Simulation summary

Q: What does PBEsol give for Pb₂Zn₂S₃Se in No. 156?
A: The E_form is -0.49 eV atom⁻¹.

Task: estimate the MACE-MPA-0 (machine-learned potential) result for Ti₂Ge in No. 189.
Answer: E_form -0.62 eV atom⁻¹

Q: What does PET-OMAD-S (machine-learned potential) give for SrCa4CdTe6 in C2/m?
A: The E_form is -1.41 eV atom⁻¹.

Q: What does r2SCAN give for Mg₂PtO₄ in No. 55?
A: The E_form is -1.97 eV atom⁻¹.

Task: estimate the r2SCAN+D3(BJ) result for 1T-Sc₂CCl₂ in No. 164.
Answer: E_form -1.90 eV atom⁻¹

Q: What does PET-OMat-S (machine-learned potential) give for Rh₂Sn₃Ge in No. 42?
A: The E_form is -0.35 eV atom⁻¹.

Q: What does PBEsol give for Pb₃MgGeTe₅ in No. 160?
A: The E_form is -0.39 eV atom⁻¹.

Task: estimate the r2SCAN+rVV10 result for VSn₂Se₄Te₂ in No. 12 (remark: not the ground state).
Answer: E_form -0.41 eV atom⁻¹

Task: estimate the revTPSS result for Ca2Pd3In in R-3m (remark: doubtful: it includes the strain energy of another functional's geometry).
Answer: E_form -0.66 eV atom⁻¹

Q: What does LDA give for KN3 in P4/mmm?
A: The E_form is -0.38 eV atom⁻¹.
As measured, KN3 (I4/mcm) has a formation enthalpy of -1.4 kJ/mol (298 K).

Q: What does MS0 give for TiIr2Ga in I4/mmm?
A: The E_form is -0.86 eV atom⁻¹.

Q: What does PBEsol+D3(BJ) give for MgSe₂ in No. 12 (remark: doubtful: it includes the strain energy of another functional's geometry)?
A: The E_form is -0.71 eV atom⁻¹.